1. GaAlAg5Ca in Cmcm: GGA-PBEsol computed band gap Eg 0.0 eV